| formula | space group | case | method | surface energy [J/m2] |
|---|---|---|---|---|
| Na2PdH6 | Fm-3m | (111) surface, 16.7 Å film | DFT (PBEsol) | 0.2 |